DFT results

Compound & Space group & Case & Functional & Remark & Result \\
\hline
otherwise adsorbate-free Ge(001)-(2×1) & - & reaction F* + H* → HF(g) (recombinative desorption) at the two atoms of one dimer (Ge-F and Sn-H), 2.56 nm² slab cell & HSE06-D3(BJ)//r2SCAN+rVV10 & not checked against measurements & reaction energy (to the separated products) 1.04 eV; reaction energy (to the adsorbed products, before desorption) 0.84 eV; desorption energy of the gaseous product 0.20 eV \\
BN & F-43m & C on B's site next to C on B's site, in its lowest form at each charge & r²SCAN & not checked against measurements & lowest principal value of the elastic dipole (positive if it expands the crystal) (charge +1, Fermi level at the valence band top) -7.6 eV; middle principal value of the elastic dipole (positive if it expands the crystal) (charge +1, Fermi level at the valence band top) -7.1 eV; highest principal value of the elastic dipole (positive if it expands the crystal) (charge +1, Fermi level at the valence band top) 15.0 eV \\
reaction HCOOH* → HCO* + OH* on Ru(0001) precovered with 1.3 cod per nm² & - & 1.59 nm² cell, cod: 1,5-cyclooctadiene & r2SCAN+rVV10//rev-vdW-DF2 & the same calculation in rev-vdW-DF2 missed its lab check on clean surfaces' barriers; the clean surface's cell may differ in width & energy of the transition state less that on the clean surface, both relative to the gas 0.04 eV \\
tungsten & Pm$\bar{3}$n, no. 223 & chlorine diffusing interstitially, p(HCl) = p(H$_{2}$) = 1 bar, assuming a dilute solution and no compound formation & RPBE + harmonic transition-state theory on rescaled r2SCAN geometries and vibrations & not checked against measurements & log10 of the permeability in atoms/(m s) (100 °C) -95.4; log10 of the permeability in atoms/(m s) (400 °C) -45.2; log10 of the permeability in atoms/(m s) (800 °C) -21.8 \\
amorphous HfO2 with 6.7 OH per nm² & - & Al atom (bonded to H and 2 C, and to O of the surface) of intact adsorbed AlHMe2, coverage 0.84 per nm² & r2SCAN ΔSCF on r2SCAN+rVV10 geometries & not checked against measurements; one small patch, and a learned potential made the glass & core-level Al 2p3/2 binding-energy shift (relative to Al bonded to H and 2 C in gaseous AlHMe2) -2.80 eV; initial-state part of the Al 2p3/2 shift (relative to Al bonded to H and 2 C in gaseous AlHMe2) -1.16 eV; final-state (screening) part of the Al 2p3/2 shift (relative to Al bonded to H and 2 C in gaseous AlHMe2) -1.64 eV \\
amorphous mixed oxide of indium, gallium and zinc in the atomic proportions 2:1:3 & - & Zn atom (bonded to 4 O; 2.49 Å from the defect) at an O vacancy (charge 0; the missing O was bonded to 1 In and 2 Zn; nearest metals Zn at 1.2 Å, In at 1.8 Å, Zn at 2.5 Å, Zn at 3.3 Å and Zn at 3.3 Å) & r²SCAN & not checked against measurements; a learned potential made the glass; with the core hole its sign may differ & initial-state Zn 1s binding-energy shift (relative to its element's mean in the defect-free film) 0.71 eV; initial-state Zn 1s binding-energy shift (relative to the same atom without the defect) 0.60 eV \\
initially clean Ag(111) after adsorption of 1.2 Br atoms per nm² & - & reaction Br(g) → Br(surface), lateral cell area of 0.86 nm² & RPBE//r2SCAN+rVV10 & r2SCAN+rVV10 missed its lab check & mean reaction energy (from zero up to this coverage) -2.19 eV \\
amorphous mixed oxide of indium, gallium and zinc in the atomic proportions 10:1:1 & - & O atom (bonded to 3 In and 1 Zn; 2.89 Å from the defect) at interstitial H (charge -1; as H on metal; nearest metals In at 1.8 Å, In at 2.8 Å, Zn at 2.9 Å, Ga at 3.2 Å and In at 3.2 Å) & LAK on r2SCAN geometries & such values missed their lab check; a learned potential made the glass; usually not the lowest form at this charge; includes a lasting rearrangement of the glass & quadrupole coupling C_Q of ¹⁷O 1.21 MHz \\
amorphous In-Ga-Zn oxide (In:Ga:Zn = 2:3:1) & - & O atom (bonded to 2 In and 1 Ga; 3.96 Å from the defect) at interstitial H (charge -1; as a hydroxyl; nearest metals Ga at 2.4 Å, Ga at 2.5 Å, In at 2.6 Å, Ga at 2.8 Å and In at 3.2 Å) & r²SCAN & not checked against measurements; a learned potential made the glass; the structure isn't a minimum in HSE06; metals trap two of the electrons, and in HSE06 such forms are almost never as stable as charge +1; without the cell's charged background, about 0.2 eV higher per unit of positive charge; with the core hole its sign may differ & initial-state O 1s binding-energy shift (relative to its element's mean in the defect-free film) -0.82 eV; initial-state O 1s binding-energy shift (relative to the same atom without the defect) -0.65 eV \\
aqueous oxidation of the Si-Si bond of SiH(OSiH3)2-SiH3 (a cluster model of silicon's native oxide) by H2SO5 & - & 3 extra explicit H2O, preassociated etchant at 1 mol/L, concerted oxidation & ωB97M-V/C-PCM//B3LYP-D4 & this method missed its lab check & Gibbs energy of the reactant complex relative to the separated reactants (25 °C) 32.1 kJ/mol; Gibbs energy of the transition state relative to the separated reactants (2 Si-O bonds form, Si-Si breaks, O-O breaks and 2 H transfers, 25 °C) 102.4 kJ/mol; Gibbs energy of the product complex relative to the separated reactants (25 °C) -526.4 kJ/mol \\
otherwise clean GaAs(111)A (2×2) & - & reaction PH3(g) + CH3* → PH2* + CH4(g) (exchange with a surface group; the molecule's H atom bonds to the surface group's C atom, and the rest of the molecule stays on the surface) at a surface Ga atom, co-adsorbed H on an adjacent As, slab supercell with 1.66 nm² surface area per side & HSE06-D3(BJ)//r2SCAN+rVV10 & not checked against measurements & adsorption energy before reaction (negative if bound) -0.76 eV; reaction energy (from the separated reactants to the separated products) -0.84 eV; reaction energy (from the separated reactants to the adsorbed products, before desorption) -1.04 eV; desorption energy of the gaseous product 0.21 eV \\
reaction Ir(C2H4)2(acac)* → Ir(C2H4)(acac)* + C2H4* on Ir(111) precovered with 15.5 Zn per nm² & - & 1.61 nm² cell, acac: acetylacetonate & rev-vdW-DF2 & this method missed its lab check on clean surfaces' barriers & activation barrier from the adsorbed reactant 0.87 eV; energy of the transition state relative to the gas-phase reactant 0.04 eV \\
the aqueous oxidation of the Ge-H bond of GeH3-H by H2O2 with NH3 & - & 3 further explicit waters, etchant at 1 mol/L, its parts already together, one-step oxidation & ωB97M-V/C-PCM//B3LYP-D4 & this method missed its lab check; B3LYP-D4 and ωB97M-V disagree, so the saddle may be misplaced; probably too high, as this functional overestimates saddles with a long O-O bond; ωB97M-V's barriers for Ge and SiGe are far above those from measured etch rates & Gibbs energy barrier at 25 °C (largest rise from the reactants or any minimum reached first) 179.1 kJ/mol; log10 of the Eyring rate per bond in s⁻¹ (25 °C, 1 mol/L of preassociated etchant) -18.6 \\
MgAl2O4 spinel & Fd-3m & Sr on Mg's site & r2SCAN with HSE06 band edges + a polaron self-interaction correction & such peaks were too low in GaN & emission peak if radiative (electron capture at charge +1) 4.62 eV \\
organosilicate glass (SiCOH) with one methyl group to each Si (modelled as Si22C22O33H66) & - & one Cl2 molecule, at one cell's bottleneck, centred 1.19 Å from the nearest atom of the undisturbed glass, closest contact Cl to H 2.64 Å & PBE0-D3(BJ) on r2SCAN+rVV10 geometries & not checked against measurements; the glass is a bond-switching model; for the intact gas, which may also react with the glass; what the saddle joins is unconfirmed; the barrier is only a lower bound for its path; one of the path's saddles is unconfirmed, so the barrier may be too low; a lower path may be missing & barrier to permeation (highest point of the easiest path through the glass, relative to the free gas) 0.40 eV; barrier to diffusion (highest point of the easiest path through the glass, relative to the lowest site) 0.80 eV \\
reaction Al(C2H5)2(acac)* → Al(C2H5)(acac)* + C2H5* on Al-terminated NiAl(100) & - & acac: acetylacetonate & rev-vdW-DF2 & this method puts whole depositions too far uphill & reaction energy (each species adsorbed separately) -0.74 eV \\
a 4-atom Ag cluster on bare rutile TiO2(110) & - & unreacted with the surface & GGA-PBEsol & the same calculation in r2SCAN+rVV10 missed its lab check; depends on the slab's thickness & energy of the heaped or upright form less the flat-lying form 0.02 eV \\
amorphous mixed oxide of indium, gallium and zinc in the atomic proportions 1:3:2 & - & O atom (neighbours Ga at 1.87 Å (which has 4 O), Zn at 2.13 Å (5 O), Ga at 2.19 Å (5 O), In at 2.26 Å (6 O); 2.6 Å from the defect) at an O vacancy (charge +2; the missing O was bonded to 1 In and 2 Ga; nearest metals In at 2.2 Å, Ga at 2.4 Å, Ga at 2.8 Å, Ga at 2.9 Å and Zn at 3.0 Å) & HSE06 ΔSCF on r2SCAN geometries & not checked against measurements; a learned potential made the glass; without the cell's charged background, about 0.2 eV higher per unit of positive charge & core-level O 1s binding-energy shift (relative to its element's mean in the defect-free film) 0.21 eV \\
C on O's site with added H near the interface of amorphous Al2O3 on amorphous InGaZnO4 & - & 2.8 Å into the amorphous InGaZnO4 from interface 1 & HSE & one site in one model; shallow levels aren't counted; the passivant doesn't stay bonded at the defect; includes a wider rearrangement of the stack; its depth differs with its charge & stable charge across the gap of amorphous InGaZnO4 7 e \\
rhombohedral perovskite lanthanum aluminate & - & point defect V$_{Al}$, total magnetic moment 3 μB for q = +2 and 2 μB for q = +1 & HISS & the same atoms are lower as another defect; the spin is unsure & mass-weighted displacement ΔQ between the charge states (+2/+1) 3.91 amu^½ Å; largest displacement of an atom between the charge states (+2/+1) 0.27 Å \\
tetragonal strontium titanate & I4/mcm, no. 140 & point defect V$_{Sr}$, total magnetic moment 1 μB for q = -1 and 0 μB for q = -2 & HSE & one charge is never the lowest (negative U); depends on the cell's size; may include a distortion of the host itself; such barriers missed their lab check, and real ones can be far lower & classical capture barrier from the configuration-coordinate curves (electron capture at charge -1) 0.72 eV \\
H adatom on mixed-terminated (Ru/Si) CsCl-type RuSi(110) in the presence of 6.2 adsorbed P per nm² & - & simulation cell of 0.97 nm² in the surface plane & optB88-vdW//rev-vdW-DF2 & the same calculation in rev-vdW-DF2 missed its lab check on clean surfaces & formation energy (against H2(g)) -0.01 eV; change in adsorption energy from the clean surface (positive if weaker) 0.18 eV \\
wurtzite AlN & P63mc & B on Al's site next to Ga on Al's site, charge +1, spin 1/2, about C1 symmetry, nucleus: N with 4 Al at 1.87 to 1.90 Å, 2.9 Å from the atom with the most spin, the higher in isotropic coupling's size of 2 such & r2SCAN on HSE06 geometries & in a test radical the isotropic part was over 25% off the all-electron value & isotropic ¹⁴N hyperfine coupling a 4.50 MHz; axial ¹⁴N hyperfine coupling b (A∥ = a + 2b) 2.53 MHz \\
amorphous In-Ga-Zn oxide (In:Ga:Zn = 2:1:2) & - & O atom (neighbours Ga at 1.95 Å (which has 5 O), Zn at 1.96 Å (4 O), Zn at 2.00 Å (4 O), In at 2.10 Å (4 O)), defect-free, quenched sample 7, 1 eV broadening, energy scale calibrated to ZnO's measured peak & LAK with a full core hole on r2SCAN geometries & such values missed their lab check; a learned potential made the glass & onset of the O K-edge absorption (where the cross-section reaches 0.25 Mb) 532.13 eV; centroid of the O K-edge absorption (over 528 to 548 eV) 538.66 eV; peak energy of the O K-edge absorption (1st of 2 peaks) 535.3 eV; peak energy of the O K-edge absorption (2nd of 2 peaks) 538.8 eV \\